Computed values

With PBE0-D3(BJ), we obtain for the gas-phase reaction Ba(triaz)2 → Ba(triaz) + triaz (triaz: 1,3-diisopropyltriazenido) a shortest Ba-N bond to the ligand that leaves, measured in the reactant before dissociation of 2.609 Å, a maximum Ba–N bond distance to the dissociating ligand in the undissociated reactant of 2.653 Å, a summed Wiberg-Mayer bond order to the departing ligand of 0.40, a Q_Bader(L), L = leaving ligand, reactant geometry of -0.80 e and an unrelaxed electronic dissociation energy of 405 kJ/mol.